Task: estimate the r²SCAN ΔSCF on r²SCAN+rVV10 geometries result for an N atom (bonded to 2 C and Si) of intact adsorbed SiH3(NiPr2) on bare (-111) surface of monoclinic ZrO2 (adsorbed at a surface density of 0.75 × 10¹⁴ per cm²) (remark: its lab check passed, but had no case like this).
Answer: N 1s BE (vs. E_vac of the adsorbate-free surface, one-point calibration to experiment) 402.91 eV

Task: estimate the HSE06 ΔSCF on r²SCAN+rVV10 geometries result for an N atom (in C10H31N5Ta, which has no bond to the surface; bonded to 2 C and Ta; one of 4 alike) of reacted Ta(NMe2)5 (turned into C10H31N5Ta (with H from the slab, with no bond to the surface)) on β-Si3N4(0001) with 6.0 OH and 6.0 NH per nm² (coverage 0.67 per nm²) (remark: its lab check passed, but had no case like this; the surface is metastable, as it has a lower form; other products may be lower).
Answer: N 1s BE (vs. E_vac of the adsorbate-free surface, one-point calibration to experiment) 404.58 eV and ΔEB(N 1s) relative to the substrate line 1.68 eV

Q: What does PBEsol ΔSCF on r²SCAN+rVV10 geometries give for an N atom (in a molecule with no bond to the surface; bonded to 2 C and W; accepting an H bond from O; one of 2 alike) of intact adsorbed W(NtBu)2(NMe2)2 on hydroxylated α-cristobalite SiO2(101) (single silanols, 4.9 OH/nm²) (adsorbed at a surface density of 0.61 × 10¹⁴ per cm²) (remark: its lab check passed, but had no case like this)?
A: The N 1s BE (vs. E_vac of the adsorbate-free surface, one-point calibration to experiment) is 404.05 eV.

Task: estimate the HSE06 ΔSCF on r²SCAN+rVV10 geometries result for a surface N atom (bonded to H and Al, and to Si of the adsorbate; accepting an H bond from N; level with the adsorbate-free surface's top heavy atom) beside the adsorbed product of the step N-H* + SiCl4 → N-SiCl3* + HCl on (10-10) surface of AlN with one NH2 group bound to each outermost aluminum atom and one hydrogen atom to each outermost nitrogen atom (adsorbed at a surface density of 1.08 × 10¹⁴ per cm²) (remark: its lab check passed, but had no case like this; the product may have lower forms).
Answer: N 1s BE (vs. E_vac of the adsorbate-free surface, one-point calibration to experiment) 401.04 eV and ΔEB(N 1s) relative to the substrate line 0.10 eV